Simulation summary

Compound  Symmetry  Functional  Result
tetragonal niobium oxynitride  I41md, #109  r2SCAN+rVV10  lowest zone-centre optical mode frequency 92 1/cm; highest Γ-point phonon frequency including LO–TO splitting 856 1/cm; mean wavenumber of the polar vibrational modes 145 1/cm
orthorhombic lead chloride iodide  Pnma, #62  r2SCAN+rVV10  lowest zone-centre optical mode frequency 13 1/cm; highest Γ-point phonon frequency including LO–TO splitting 204 1/cm; smallest principal static dielectric constant 45.95
trigonal MgBe3Ge2O8  P3, #143  r2SCAN+rVV10  lowest zone-centre optical mode frequency -49 1/cm; highest Γ-point phonon frequency including LO–TO splitting 1072 1/cm
monoclinic LiCuZrS3  Cm, #8  r2SCAN+rVV10  lowest zone-centre optical mode frequency 69 1/cm; highest Γ-point phonon frequency including LO–TO splitting 504 1/cm; mean wavenumber of the polar vibrational modes 137 1/cm
orthorhombic CsNa2PS4  Pmn21, #31  r2SCAN+rVV10  lowest zone-centre optical mode frequency 41 1/cm; highest Γ-point phonon frequency including LO–TO splitting 582 1/cm; mean wavenumber of the polar vibrational modes 90 1/cm
Hg2Sb3I  C2/c  r2SCAN+rVV10  lowest zone-centre optical mode frequency 22 1/cm; highest Γ-point phonon frequency including LO–TO splitting 182 1/cm; mean wavenumber of the polar vibrational modes 48 1/cm
yellow thallium iodide  -  r2SCAN+rVV10  lowest zone-centre optical mode frequency 24 1/cm; highest Γ-point phonon frequency including LO–TO splitting 95 1/cm
cubic potassium sodium hexafluorosilicate  F-43m, #216  r2SCAN+rVV10  lowest zone-centre optical mode frequency 70 1/cm; highest Γ-point phonon frequency including LO–TO splitting 816 1/cm